HSE06 (partly with r2SCAN force constants) + T-matrix and Boltzmann transport run on ZnInGaO₄ (space group R3m), beryllium atom occupying a gallium lattice site, orientationally averaged, ordered configuration, 1×10²⁰ cm⁻³ defects in the -1 charge state, without scattering by free carriers (remark: the same calculation in r2SCAN missed its lab check on dopants that give free carriers; the defect's scattering is probably a little low; the real, disordered material conducts heat much less well) finished: k_L (T = 300 K, boundary scattering length 20 nm) = 5.08 W/(m·K), k_L (T = 300 K, boundary scattering length 100 nm) = 8.85 W/(m·K), k_L (T = 300 K, boundary scattering length 1000 nm) = 15.1 W/(m·K)
ωB97M-V//ωB97X-D3(BJ) run on SeCl⁻ → Cl⁻ + Se (gas phase) (remark: not checked against measurements) finished: 0 K dissociation energy = 1.53 eV